Simulation summary

| Crystal | Symmetry | System | Theory | Remark | Result |
|---|---|---|---|---|---|
| In2C3N6 | C2/m | [100] axis strained uniaxially by -3% | DFT-PBEsol | - | volume 11.5 Å³/atom |
| Sn3Pb7 | C2/m | biaxially strained by +1% in the (001) plane | DFT-r2SCAN | - | lowest optical phonon at the zone centre (negative if imaginary) 19.18 cm⁻¹ |
| TaKF6 | Fm-3m | - | r2SCAN+rVV10 | - | energy relative to the R-3 structure 0.01 meV/atom |
| Zn3STe2 | P3m1 | - | MGGAC | - | calculated band gap 1.43 eV |
| Bi2CdTe2Se2 | C2 | - | PET-OMat-S (machine-learned potential) | - | lowest optical phonon at the zone centre (negative if imaginary) 36.55 cm⁻¹ |
| Al4PtIr3 | P4/mmm | - | LAK | doubtful: it includes the strain energy of another functional's geometry | formation energy -1.04 eV/atom |
| SnZrCa2N4 | P2/m | at a pressure of 2 GPa | DFT-PBEsol | - | volume 12.9 Å³/atom |
| LaAuO | P4/nmm | - | SevenNet-l3i5+D3(BJ) (machine-learned potential) | without LO-TO splitting | highest zone-center phonon frequency 409 cm-1 |
| AgRbH2I4 | I222 | - | vdW-DF3-opt2 | - | volume 33.0 Å³/atom |
| AlInSc2N4 | Pm | biaxially strained by +1% in the (010) plane | MN15 | - | calculated smallest direct gap 4.532 eV |
| Co2SrGeP | I4mm | - | OFR2 | - | density of states within about 0.2 eV of the Fermi level 0.525 states/eV per atom |
| Mo2Cr2ZrHf | Imm2 | - | DFT-PBEsol | - | volume 16.1 Å³/atom |
| Zr2SiGeO8 | I-4m2 | biaxially strained by +2% in the (110) plane | SevenNet-l3i5 (machine-learned potential) | - | energy relative to the unstrained cell 8.184 meV/atom; mean in-plane stress, positive in tension 5.539 GPa |
| PtTe5 | P2/m | +3.38% [010]/[100] shear strain | DFT-HSE06 | - | density of states within about 0.2 eV of the Fermi level 0.129 states/eV per atom; energy relative to the unstrained cell 3.820 meV/atom; shear stress 1.248 GPa |
| MgCaSF2 | P4mm | - | DFT-r2SCAN | doubtful: two programs disagree under PBEsol | mean lattice thermal conductivity at 300 K 8.255 W/(m K); lattice thermal conductivity along the c axis at 300 K 6.198 W/(m K); mean lattice thermal conductivity at 300 K with a single isotope of each element 8.327 W/(m K) |
| AlPt3 | Pm-3m | [111] axis strained uniaxially by -1.5% | DFT-r2SCAN | - | lowest optical phonon at the zone centre (negative if imaginary) 96.60 cm⁻¹ |
| CdAg2SiTe4 | I-42m | - | DFT-r2SCAN | - | density 5.698 g/cm³; mean distance to the nearest neighbour 2.642 Å; lattice constant a 6.307 Å; lattice constant c 12.70 Å; mean distance from the Cd site to its 4 nearest neighbours 2.880 Å |
| NbNi2Ga | P4/mmm | - | DFT-PBEsol | - | resistivity times mean free path, ρλ (mean over directions) 7.298 10⁻¹⁶ Ω m²; resistivity times mean free path, ρλ (in the basal plane) 6.282 10⁻¹⁶ Ω m²; resistivity times mean free path, ρλ (along c) 10.79 10⁻¹⁶ Ω m²; Poisson's ratio (Hill average) 0.331; longitudinal speed of sound in a polycrystal 5.721 km/s; transverse speed of sound in a polycrystal 2.874 km/s |
| Al3Ga4As3Sb4 | R3m | lattice parameters set to Ga4Al3P3Sb4 values | PET-OMAD-S (machine-learned potential) | without LO-TO splitting | highest zone-center phonon frequency 375 cm-1 |
| Ga2CaO4 | P21/m | - | MACE-MPA-0 (machine-learned potential) | without LO-TO splitting | highest zone-center phonon frequency 613 cm-1 |
| Mo2WSTe4Se | Cm | - | r2SCAN+rVV10 | - | formation energy -0.42 eV/atom |
| Ag2CdZr | I-4m2 | - | PET-OMAD-S (machine-learned potential) | - | volume 18.4 Å³/atom |
| Al2InAs2Sb | P3m1 | - | PBEsol+D3(BJ) | - | hole mass (harmonic mean over directions) 0.149 m_e; shear modulus (Hill average) 30.88 GPa; Young's modulus (Hill average) 79.89 GPa; elastic constant C11 112.0 GPa; elastic constant C12 43.39 GPa |
| FeNaO6I | P312 | - | MACE-MPA-0+D3(BJ) (machine-learned potential) | - | elastic constant C44 20.20 GPa; Poisson's ratio (Hill average) 0.281; longitudinal speed of sound in a polycrystal 5.295 km/s; transverse speed of sound in a polycrystal 2.924 km/s; elastic Debye temperature 415.9 K |